[r2SCAN meta-GGA] Ru at the Σ5 symmetric tilt grain boundary on the (210) plane with [001] tilt axis in fcc Cu, one solute per 0.86 nm² of boundary area (remark: only its sign was checked against measurements): Rice-Wang change in work of separation per solute atom, solute left in its as-cleaved position (negative if embrittling) = 0.87 eV, change in the Griffith work of interfacial separation due to the solute (solute left at the site where cleavage finds it) = 0.16 J/m²
[DFT (PBEsol)] sigma-9 (221)[1-10] symmetric tilt grain boundary in bcc Mo containing Sn, one solute per 0.89 nm² of boundary area (remark: only its sign in r2SCAN was checked against measurements): solute-induced change in the work of separation per solute atom in the Rice-Wang model, lowest-energy site on either fracture surface (negative = embrittling) = -1.71 eV